Simulation summary

DFT-r2SCAN predicts that InAlP2:Ge (P-4m2, [Ge] = 3.4×10²⁰ cm⁻³, 3.12% of In sites) (ordered alloy supercell, periodic charge-neutral doping, pristine r2SCAN lattice constants, SOC not included) (remark: not checked against measurements) has a computed change in E_g with doping (host-like valence edge to host-like conduction edge) of -0.019 eV.
DFT-r2SCAN gives cubic BN (F-43m) doped with Ge on 1.56% of the B sites (1.3×10²¹ cm⁻³) (neutral dopants on a regular lattice, r2SCAN cell of the dopant-free crystal, SOC off) (remark: the same calculation in HSE06 missed its lab check) a computed change in E_g with doping (host-like valence edge to host-like conduction edge) of -0.095 eV.
LAK on r²SCAN geometries gives InGaZnO4 (R3m) with Y on 11.1% of the Zn sites (1.4×10²¹ cm⁻³) (crystal with Ga and Zn in separate layers, periodic array of neutral dopants, at the undoped r2SCAN lattice, no spin-orbit coupling) (remark: the same calculation in HSE06 missed its lab check) a computed change in E_g with doping (host-like valence edge to host-like conduction edge) of 0.202 eV.
DFT-r2SCAN predicts that InSb (F-43m) with C on 3.12% of the Sb sites (4.5×10²⁰ cm⁻³) (periodic array of neutral dopants, at the undoped r2SCAN+rVV10 lattice, no spin-orbit coupling) (remark: the same calculation in HSE06 missed its lab check; the doped cell's gap is inverted) has a computed change in E_g with doping (host-like valence edge to host-like conduction edge) of -0.228 eV.
r²SCAN on r²SCAN+rVV10 geometries predicts that HfS2 (P-3m1) with Ta on 11.1% of the Hf sites (1.7×10²¹ cm⁻³) (bulk layered crystal, periodic array of neutral dopants, at the undoped r2SCAN+rVV10 lattice, no spin-orbit coupling) (remark: the same calculation in HSE06 missed its lab check) has a computed change in E_g with doping (host-like valence edge to host-like conduction edge) of -0.190 eV.
TASK on r²SCAN geometries gives the F-43m AlSb host with germanium incorporated at 3.12% of the antimony lattice positions (5.4×10²⁰ cm⁻³) (periodic impurity array (q = 0), undoped r2SCAN+rVV10 latt. params., w/o SOC) (remark: the same calculation in HSE06 missed its lab check) a computed change in E_g with doping (host-like valence edge to host-like conduction edge) of -0.037 eV.
r²SCAN on r²SCAN+rVV10 geometries gives 2H-WSe2 (P63/mmc) with Sb on 6.25% of the Se sites (2.0×10²¹ cm⁻³) (bulk layered crystal, periodic array of neutral dopants, at the undoped r2SCAN+rVV10 lattice, no spin-orbit coupling) (remark: the same calculation in HSE06 missed its lab check) a computed change in E_g with doping (host-like valence edge to host-like conduction edge) of -0.095 eV.
DFT-r2SCAN gives Ge (Fd-3m) with Cd on 1.56% of the Ge sites (6.8×10²⁰ cm⁻³) (periodic array of neutral dopants, at the undoped r2SCAN lattice, no spin-orbit coupling, conduction band edge taken at L) (remark: the same calculation in HSE06 missed its lab check; the band edge that is followed isn't the host's outermost in this method) a computed change in E_g with doping (host-like valence edge to host-like conduction edge) of -0.202 eV.
TASK on r²SCAN geometries gives ZnSe (space group F-43m) doped with N to 1.4×10²¹ cm⁻³ (6.25% substitution of Se) (neutral dopants on a regular lattice, r2SCAN cell of the dopant-free crystal, SOC off) (remark: the same calculation in HSE06 missed its lab check) a computed change in E_g with doping (host-like valence edge to host-like conduction edge) of -0.311 eV.
TASK on r²SCAN geometries predicts that the F-43m GaAs host with zirconium incorporated at 3.12% of the gallium lattice positions (6.9×10²⁰ cm⁻³) (neutral dopants on a regular lattice, r2SCAN cell of the dopant-free crystal, SOC off) (remark: not checked against measurements) has a computed change in E_g with doping (host-like valence edge to host-like conduction edge) of 0.127 eV.
TASK on r²SCAN geometries predicts that the F-43m InAs host with antimony incorporated at 3.12% of the arsenic lattice positions (5.6×10²⁰ cm⁻³) (periodic impurity array (q = 0), undoped r2SCAN+rVV10 latt. params., w/o SOC) (remark: the same calculation in HSE06 missed its lab check) has a computed change in E_g with doping (host-like valence edge to host-like conduction edge) of 0.004 eV.
HSE06 on r²SCAN geometries gives cubic BN (F-43m) doped with Be on 3.12% of the B sites (2.7×10²¹ cm⁻³) (neutral dopants on a regular lattice, r2SCAN cell of the dopant-free crystal, SOC off) (remark: this method missed its lab check) a computed change in E_g with doping (host-like valence edge to host-like conduction edge) of -0.106 eV.